{"compound": "reaction Mo(CH2CHCH2)Cp(CO)2* → Mo(CH2CHCH2)Cp(CO)* + CO* on Mo(110) precovered with 11.4 H per nm²", "system": "1.75 nm² cell", "method": "harmonic transition-state theory on optB88-vdW//rev-vdW-DF2", "remark": "the same calculation in rev-vdW-DF2 missed its lab check on clean surfaces' barriers; no saddle, as the path falls straight to the products; may be too fast, as any rise to the separated fragments isn't counted", "log10 of the reaction probability per collision from the gas (300 °C, if the layer doesn't block it)": 0.0}
{"compound": "surface reaction BH3_ads → BH2_ads + H_ads on Rh(111) with 4.0 × 10¹⁴ cm⁻² of preadsorbed Cl", "system": "1.01 nm² cell", "method": "harmonic transition-state theory on optB88-vdW//rev-vdW-DF2", "remark": "the same calculation in rev-vdW-DF2 missed its lab check on clean surfaces' barriers; any barrier to entering the layer is left out", "log10 of the reaction probability per collision from the gas (300 °C, if the layer doesn't block it)": 0.0}
{"compound": "reaction Ir(MeCp)(cod)* → Ir(cyclo[CCH2CH2CHCHCH2CH2CH])(MeCp)* + H* on Ir(111) precovered with 5.6 NH per nm²", "system": "1.61 nm² cell, cod: 1,5-cyclooctadiene", "method": "harmonic transition-state theory on RPBE//rev-vdW-DF2", "remark": "the layer has a lower arrangement that the search missed; the search may have missed a lower arrangement of the layer; any barrier to entering the layer is left out; may be too fast, as any rise to the separated fragments isn't counted", "log10 of the reaction probability per collision from the gas (300 °C, if the layer doesn't block it)": -22.8}
{"compound": "the reaction N2H4* → NH2NH* + H* on Ru(0001) precovered with 1.9 (Cp) per nm²", "system": "1.59 nm² cell", "method": "harmonic transition-state theory on rev-vdW-DF2", "remark": "this method missed its lab check on clean surfaces' barriers; any barrier to entering the layer is left out", "log10 of the reaction probability per collision from the gas (300 °C, if the layer doesn't block it)": 0.0}
{"compound": "reaction Al(acac)Cl2* → AlCl2* + acac* on Al-terminated θ-CuAl2(001)", "system": "acac: acetylacetonate", "method": "harmonic transition-state theory on r2SCAN+rVV10//rev-vdW-DF2", "remark": "the same calculation in rev-vdW-DF2 missed its lab check on barriers; DFT didn't follow the whole path", "log10 of the reaction probability per collision from the gas (300 °C)": 0.0}